Simulation summary

[PBE] intermetallic AlIn3 (I4/mmm, #139): density of electronic states g(E) within roughly 0.4 eV on either side of the Fermi level = 0.441 states/eV per atom